| Crystal | Space group | Case | Method | Remark | Result |
|---|---|---|---|---|---|
| β-Si3N4 | - | Re_Si, net spin 1 μB at charge -2 and 0 μB at charge -3 | HSE06 | one charge is never the lowest (negative U) | ε(2-/3-) − Ev 3.73 eV; Ec − ε(2-/3-) 2.04 eV |
| polar orthorhombic (Pca21) HfO2 with Ti on 6.25% of the cation sites | - | clamped to the polar phase's (001) plane at -2% biaxial strain, in its own lowest orientation, one quasi-random Hf30Ti2O64 cell | HSE06 on r²SCAN+rVV10 geometries | not checked against measurements | total energy difference with respect to the Pca2_1 ferroelectric film -32.4 meV per formula unit |
| bare α-Al2O3 (0001) substrate | - | C atom (bonded to H, C and N; C-C 1.37 Å, C-N 1.37 Å) of intact adsorbed pyrrole, coverage 0.73 per nm² | r²SCAN ΔSCF on r²SCAN+rVV10 geometries | - | C 1s XPS binding energy referred to the vacuum level of the surface before adsorption and calibrated to a single measured peak 290.73 eV |
| amorphous InGaZnO_x (In/Ga/Zn molar ratio 3/1/2) | - | O atom (bonded to 3 In; 3.55 Å from the defect) at interstitial H (charge -1; as H on metal; nearest metals In at 1.7 Å, Zn at 2.4 Å, Zn at 2.4 Å, Zn at 2.5 Å and In at 2.8 Å) | HSE06 on r²SCAN geometries | such values missed their lab check; a learned potential made the glass; usually not the lowest form at this charge | C_Q(¹⁷O) 6.62 MHz |
| perovskite polymorph of LaYO3 | - | stress-free, space group Pnma, pseudocubic axes a ≤ b ≤ c | LDA | not checked against measurements | average cation–anion–cation bond angle between linked octahedra 139.0 deg; maximum lattice angle deviation from 90° 1.9 deg |
| W (110), bare | - | Mo(CO)6 adsorbed on a full inhibitor layer of isopropanol (bound by iPrOH → C3H7O* + ½ H2; 4.0 per nm²), less one molecule per cell,, 1.48 nm² cell, gas at 10 Pa | transition-state theory on rev-vdW-DF2//r²SCAN+rVV10 | not checked against measurements; it binds more strongly between the inhibitors; with estimated vibrations | log10 of the fractional coverage of physisorbed or chemisorbed intact molecules in equilibrium with the gas at 250 °C, not counting reactions -12.7 |
| Hf(NEt2)4 adsorbed on hydroxylated monoclinic ZrO2(-111), with 4.5 bridging OH per nm² | - | coverage 0.56 per nm², reacted: HfC16H41N4 (with H from the surface, on O) | rev-vdW-DF2//r²SCAN+rVV10 | not checked against measurements; other products may be lower | reactive chemisorption energy, gas-phase reference (negative = exothermic) -1.80 eV |
| TaC(100)-supported Ru_3 cluster (bare support) | - | unreacted with the surface | r²SCAN+rVV10 | this method missed its lab check | energy of the heaped or upright form less the flat-lying form 1.97 eV |
| Cu (111), bare | - | reaction Ru(EtCp)2 → C14H17Ru* + H* (by C-H scission; Ru(EtCp)2 = bis(ethylcyclopentadienyl)ruthenium) at a full inhibitor layer of methanethiol (bound by MeSH → CH3S* + ½ H2; 6.1 per nm²), 1.48 nm² cell | optB88-vdW//r²SCAN+rVV10 | not checked against measurements; a surface atom is drawn up, over an unknown barrier | adsorbed-product state energy with respect to the isolated reactants 0.52 eV |
| GaN (space group P63mc) with 1.39% Be occupancy of the Ga sites (6.1×10²⁰ Be atoms per cm³) | - | periodic array of neutral dopants, at the undoped r2SCAN lattice, no spin-orbit coupling | TASK on r²SCAN geometries | the same calculation in HSE06 missed its lab check | doping-induced increase in optical bandgap 0.153 eV; optical effective mass of holes m*_opt 1.46 mₑ; plasma energy Ep without background dielectric screening 0.758 eV |
| iPrOH adsorbed on bare θ-TaN(0001), ending in Ta | - | coverage 1.12 per nm², intact | vdW-DF2 | the surface is metastable, as it has a lower form; at best metastable, as a reacted form is lower in r2SCAN+rVV10 | length of the shortest adsorbate-to-surface O-Ta bond 2.25 angstrom |
| diamond cubic Si | Fd-3m | Ag on Si's site next to interstitial H, charge +1, spin 1/2, about C1 symmetry, nucleus: Ag with 1 H at 1.77 Å and 4 Si at 2.40 to 2.77 Å, part of the defect, 2.52 Å from the atom with the most spin | r²SCAN on HSE06 geometries | transition-metal guests' couplings missed their lab check | (A∥ − A_iso)/2 for ¹⁰⁷Ag -15.6 MHz |